Simulation summary

Mn2CoPd [P4/mmm], -2% uniaxial strain along [001]; GGA-PBEsol; lattice parameter a 2.946 Å; c 5.883 Å; ρ 8.953 g/cm³; mean nearest-neighbour distance 2.517 Å; shortest center-to-vertex distance in the Co coordination polyhedron 2.482 Å; longest Co bond length in the first coordination shell 2.482 Å
PbSiGe2 [R3m]; GGA-PBE; lattice parameter a 4.225 Å; c 21.15 Å; ρ 5.796 g/cm³; mean nearest-neighbour distance 2.513 Å
In4PAs2Sb [#160], -0.75% isotropic strain within the (0001) plane; GGA-PBE; lattice parameter a 4.379 Å; c 43.55 Å; ρ 5.247 g/cm³; mean nearest-neighbour distance 2.662 Å; shortest center-to-vertex distance in the P coordination polyhedron 2.575 Å; longest P bond length in the first coordination shell 2.646 Å
Si2Ge [#194], at 15 GPa; GGA-PBEsol; lattice parameter a 4.357 Å; c 5.088 Å; ρ 5.114 g/cm³; mean nearest-neighbour distance 2.525 Å; average Si-site bond length (first coordination sphere) 2.739 Å